First-principles data

gas-phase dissociative ionization e⁻ + OsMe → Os⁺ + CH3 + 2 e⁻ | ωB97M-V//ωB97X-D3(BJ) (remark: not checked against measurements) | thermochemical threshold energy at 0 K: 10.96 eV
gas-phase ion-pair formation e⁻ + ZnEt(CF3) → ZnEt⁺ + CF3⁻ + e⁻ | B2GP-PLYP-D3(BJ)//ωB97X-D3(BJ) (remark: not checked against measurements) | thermochemical threshold energy at 0 K: 8.36 eV
the gas-phase dissociative ionization e⁻ + SnMeI2 → SnI2 + CH3⁺ + 2 e⁻ | PBE0-D3(BJ)//ωB97X-D3(BJ) (remark: not checked against measurements) | thermochemical threshold energy at 0 K: 11.11 eV
dissociative (e,2e) reaction of gas-phase POCl3 leading to neutral PCl3 and the O⁺ ion | CCSD(T)//ωB97X-D3(BJ) (remark: not checked against measurements) | thermochemical threshold energy at 0 K: 18.75 eV
gas-phase dissociative electron attachment e⁻ + AlMe2(NHMe) → AlMe(NHMe) + CH3⁻ | B2GP-PLYP-D3(BJ)//ωB97X-D3(BJ) (remark: not checked against measurements) | thermochemical threshold energy at 0 K: 3.53 eV
the gas-phase ion-pair formation e⁻ + GeMe2(OMe)2 → GeMe2(OMe)⁺ + OCH3⁻ + e⁻ | r²SCAN-D4//ωB97X-D3(BJ) (remark: not checked against measurements) | thermochemical threshold energy at 0 K: 8.77 eV
dissociative electron ionisation of an isolated RuH(PF3)3 molecule into Ru(PF3)3⁺, atomic hydrogen and 2 outgoing electrons | PBE0-D3(BJ)//ωB97X-D3(BJ) (remark: not checked against measurements) | thermochemical threshold energy at 0 K: 10.06 eV
gas-phase dissociative ionization e⁻ + RuMeCl2 → RuCl2 + CH3⁺ + 2 e⁻ | PBE0-D3(BJ)//ωB97X-D3(BJ) (remark: not checked against measurements) | thermochemical threshold energy at 0 K: 11.90 eV
gas-phase dissociative electron attachment e⁻ + SiMe2(nPr) → SiMe(nPr)⁻ + CH3 | ωB97M-V//ωB97X-D3(BJ) (remark: not checked against measurements) | thermochemical threshold energy at 0 K: 2.19 eV
the gas-phase dissociative electron attachment e⁻ + Si(OMe)3(OAc) → Si(OMe)2(OAc)⁻ (rearranged) + OCH3 | r²SCAN-D4//ωB97X-D3(BJ) (remark: not checked against measurements) | thermochemical threshold energy at 0 K: 3.26 eV
the gas-phase ion-pair formation e⁻ + ZnEt(OMe) → ZnEt⁺ + OCH3⁻ + e⁻ | r²SCAN-D4//ωB97X-D3(BJ) (remark: not checked against measurements) | thermochemical threshold energy at 0 K: 9.15 eV
ionizing electron–VO2(OH) collision in the gas phase that yields the VO2 cation, a neutral OH fragment and 2 free electrons | PBE0-D3(BJ)//ωB97X-D3(BJ) (remark: not checked against measurements) | thermochemical threshold energy at 0 K: 13.21 eV
gas-phase dissociative ionization e⁻ + TiCl3(NEt2) → TiCl2(NEt2) + Cl⁺ + 2 e⁻ | B2GP-PLYP-D3(BJ)//ωB97X-D3(BJ) (remark: not checked against measurements) | thermochemical threshold energy at 0 K: 17.27 eV
the gas-phase dissociative ionization e⁻ + GaMe2(OH2) → GaMe(OH2)⁺ + CH3 + 2 e⁻ | CCSD(T)//ωB97X-D3(BJ) (remark: not checked against measurements) | thermochemical threshold energy at 0 K: 8.51 eV
gas-phase dissociative electron attachment e⁻ + Br2 → Br⁻ + Br, parent molecule: bromine | CCSD(T)//ωB97X-D3(BJ) (remark: not checked against measurements) | thermochemical threshold energy at 0 K: -1.42 eV
gas-phase ion-pair formation e⁻ + ReO(OMe) → ReO⁻ + OCH3⁺ (rearranged) + e⁻ | PBE0-D3(BJ)//ωB97X-D3(BJ) (remark: not checked against measurements) | thermochemical threshold energy at 0 K: 10.36 eV
gas-phase dissociative electron attachment e⁻ + Ta(NEt)Br3 → Ta(NEt)Br2 + Br⁻ | B2GP-PLYP-D3(BJ)//ωB97X-D3(BJ) (remark: not checked against measurements) | thermochemical threshold energy at 0 K: 1.17 eV
the gas-phase ion-pair formation e⁻ + HfCp(OMe)2 → HfCp(OMe)⁺ + OCH3⁻ + e⁻ | B2GP-PLYP-D3(BJ)//ωB97X-D3(BJ) (remark: not checked against measurements) | thermochemical threshold energy at 0 K: 9.45 eV
gas-phase dissociative ionization e⁻ + SbH2(iPr) → SbH(iPr)⁺ (rearranged) + H + 2 e⁻ | ωB97M-V//ωB97X-D3(BJ) (remark: not checked against measurements) | thermochemical threshold energy at 0 K: 10.38 eV
gas-phase dissociative electron attachment e⁻ + 4-CF3C6H4NH2 → C7H6F2N⁻ (SMILES Nc1ccc([C](F)F)cc1) + F, parent molecule: 4-(trifluoromethyl)aniline | PBE0-D3(BJ)//ωB97X-D3(BJ) (remark: not checked against measurements) | thermochemical threshold energy at 0 K: 4.31 eV
gas-phase ion-pair formation e⁻ + HfCl(OMe)3 → HfCl(OMe)2⁺ + OCH3⁻ + e⁻ | ωB97M-V//ωB97X-D3(BJ) (remark: not checked against measurements) | thermochemical threshold energy at 0 K: 10.18 eV
gas-phase dissociative ionization e⁻ + Hthd → (CH3)3CCCHC(O)C(CH3)3 + OH⁺ + 2 e⁻, parent molecule: 2,2,6,6-tetramethyl-3,5-heptanedione (enol) | r²SCAN-D4//ωB97X-D3(BJ) | thermochemical threshold energy at 0 K: 18.01 eV
electron-induced dipolar dissociation of gaseous CuCl(N2) into Cl⁻ and Cu(N2)⁺ | PBE0-D3(BJ)//ωB97X-D3(BJ) (remark: not checked against measurements) | thermochemical threshold energy at 0 K: 8.08 eV
electron-induced heterolysis of gas-phase Au(C2H4) into the Au anion and the C2H4 cation | ωB97M-V//ωB97X-D3(BJ) (remark: not checked against measurements) | thermochemical threshold energy at 0 K: 8.81 eV